DFT results

We ran r²SCAN with HSE06 band edges on GaZn/amorphous ZrO₂ (remark: a learned potential made the glass; doubtful) and found that its p-type SBH is 4.00 eV.
When Rh₃Si/amorphous HfO₂ is calculated with r²SCAN with HSE06 band edges (remark: a learned potential made the glass; doubtful), the p-type SBH is 3.33 eV.
We ran r²SCAN+rVV10 with HSE06 band edges on tetragonal Nb₃Si₂(110)/tetragonal Bi₂O₂Te(103) (remark: this method failed a lab check: a barrier's change between two metals on one substrate) and found that its p-type SBH is 0.698 eV.
When Nb₃Si/amorphous Al₂O₃ is calculated with r²SCAN with HSE06 band edges (remark: a learned potential made the glass; doubtful), the p-type SBH is 4.39 eV.
We ran r²SCAN with HSE06 band edges on RuSc/amorphous Al₂O₃ (remark: a learned potential made the glass; doubtful) and found that its p-type SBH is 4.76 eV.
When Ti3Al on amorphous ZrO2 is calculated with r²SCAN with HSE06 band edges (remark: a learned potential made the glass; doubtful), the p-type SBH is 4.17 eV.
We ran r²SCAN with HSE06 band edges on Ba₃Pt/amorphous ZrO₂ (remark: a learned potential made the glass; doubtful) and found that its p-type SBH is 4.37 eV.
We ran r²SCAN with HSE06 band edges on Fe3Ti on amorphous ZrO2 (remark: a learned potential made the glass; doubtful) and found that its p-type SBH is 3.92 eV.